1. Pd3PtGeSi3 [P4mm]: r2SCAN meta-GGA formation energy -0.20 eV/atom
2. tetragonal MgZn2WAs4 [I-42m]: MACE-MPA-0 (machine-learned potential) formation energy 0.01 eV/atom
3. tetragonal SrMgAu2Sn [I-4m2]: HSE06 hybrid DFT formation energy -0.61 eV/atom
4. tetragonal Ba2Ag [I4/mcm]: vdW-DF3-opt1 formation energy -0.17 eV/atom
5. α-BaZrP2O8 [C2/m]: MACE-MPA-0 (machine-learned potential) formation energy -3.01 eV/atom
6. orthorhombic Cd3S2Te [Cmc21]: r2SCAN meta-GGA formation energy -0.72 eV/atom
7. monoclinic Li2ZrSe3 [C2/m]: DFT-LDA (remark: doubtful: it includes the strain energy of another functional's geometry) formation energy -1.35 eV/atom
8. monoclinic Cu2ZnSiO4 [C2/m]: r²SCAN+D3(BJ) formation energy -1.62 eV/atom
9. tetragonal TiV5Sn2 [P-4m2]: GGA-PBEsol formation energy -0.13 eV/atom
10. tetragonal Sc2NbSi2 [P4/mbm]: DFT-LDA formation energy -0.74 eV/atom
11. Mg2CdHgSe4 [Pm]: GGA-PBEsol formation energy -0.71 eV/atom
12. K2NbRuO6 [P4/mmm]: GGA-PBEsol (remark: doubtful) formation energy -1.93 eV/atom
13. monoclinic In4NSbAs2 [Pm]: HSE06 hybrid DFT formation energy -0.05 eV/atom
14. trigonal YGa4AlP6 [P3m1]: GGA-PBEsol formation energy -0.48 eV/atom
15. monoclinic Nb4V3WAl4 [P2/m]: SCAN (remark: doubtful: it includes the strain energy of another functional's geometry) formation energy -0.23 eV/atom
16. hexagonal TaIrAl [P-62m]: MS1 formation energy -0.69 eV/atom
17. rhombohedral Ba2AgO2F [R-3m]: r²SCAN+rVV10 formation energy -2.54 eV/atom
18. trigonal TiPb2S3Se3 [P3m1]: rVV10 formation energy -0.41 eV/atom
19. CaLaCoNi [Amm2]: HSE06 hybrid DFT (remark: doubtful: it includes the strain energy of another functional's geometry) formation energy 0.16 eV/atom
20. RhPt [P4/mmm]: DFT-LDA formation energy -0.01 eV/atom
21. rhombohedral TlSnF3 [R-3]: DFT-LDA formation energy -2.12 eV/atom
22. rhombohedral BaSnF6 [R-3m]: DFT-LDA formation energy -3.31 eV/atom
23. tetragonal Li4BaN2 [I41/amd]: PBEsol+D3 formation energy -0.67 eV/atom
24. orthorhombic LaYMn2Fe2P4 [C222]: SCAN (remark: doubtful: it includes the strain energy of another functional's geometry) formation energy -0.88 eV/atom
25. monoclinic K2NaTlI4 [P2/m]: rSCAN (remark: doubtful: it includes the strain energy of another functional's geometry) formation energy -1.49 eV/atom
26. rhombohedral Ge8S3SeTe4 [R-3m]: rev-vdW-DF2 formation energy -0.25 eV/atom
27. MgCd3O4 [I4/mmm]: GGA-PBEsol formation energy -1.43 eV/atom
28. rhombohedral V2MoN3 [R32]: PET-MAD-S 1.6 (machine-learned potential) formation energy -1.12 eV/atom
29. tetragonal PbSnS2 [P4/mmm]: HSE06 hybrid DFT formation energy -0.45 eV/atom
30. monoclinic In6As2PSb3 [C2/m]: HSE06 hybrid DFT formation energy -0.03 eV/atom
31. Y3Sb2Te [P-3m1]: SG4 formation energy -1.28 eV/atom
32. orthorhombic In4GaAsBi4 [Imm2]: HSE06 hybrid DFT (remark: doubtful: it includes the strain energy of another functional's geometry) formation energy -0.09 eV/atom